Q: What does MACE-MPA-0 (machine-learned potential) give for WMn (Pm-3m)?
A: The volume is 13.3 Å³ per atom.

Task: estimate the MS2 result for ordered In0.5Ga0.5P0.625As0.375 (Cm).
Answer: m_e* 0.06 m_0

Task: estimate the PBE result for LuNi4B (P6/mmm).
Answer: a-axis lattice constant 4.909 Å and length of lattice vector c 6.924 Å
Measurements on it find a = 4.934, c = 6.918 Å (298 K).

Task: estimate the PET-OMat-S (machine-learned potential) result for MgAu2SiS4 (Pmn21).
Answer: bulk modulus K 12 GPa

Task: estimate the CHGNet 0.3.0 (machine-learned potential) result for MgCd2ZnO4 (R3m) (remark: without LO-TO splitting).
Answer: highest optical phonon frequency at Γ 524 cm^-1

Q: What does SevenNet-l3i5 (machine-learned potential) give for Cs3P (Fm-3m) (at p = 2 GPa)?
A: The volume is 37.8 Å³ per atom.

Q: What does PBEsol give for NbRu (P4/mmm) (at p = 3 GPa)?
A: The density of states within about 0.2 eV of the Fermi energy is 1.141 states/eV per atom and the Fermi velocity averaged over the Fermi surface is 4.737 10⁵ m/s.

Q: What does PBEsol give for ordered W0.8Mo0.2 (R-3m) ((0001)-plane biaxial strain: -1%)?
A: The lowest ω_opt(Γ) (< 0 if imaginary) is 165.4 cm^-1.

Q: What does PBE+U give for EuCu2GeSe4 (P3121)?
A: The maximum local spin moment is 6.740 μ_B.

Q: What does CHGNet 0.3.0 (machine-learned potential) give for YbAu2In (Fm-3m) ((111)-plane biaxial strain: -1.5%)?
A: The elastic strain energy is -4.519 meV per atom and the mean in-plane stress σ_∥ (positive = tensile) is 1.480 GPa.

Q: What does HSE06 give for WMoSTe3 (P3m1) (-1.2% biaxial strain in the (0001) plane)?
A: The calculated band-gap energy is 0.88 eV.

Task: estimate the PBE result for CdMg2As2 (P-3m1).
Answer: crystal density 4.568 g/cc, ⟨d_NN⟩ 2.717 Å, a-axis lattice constant 4.364 Å, length of lattice vector c 6.852 Å and mean Cd-site bond distance (CN = 6) 3.005 Å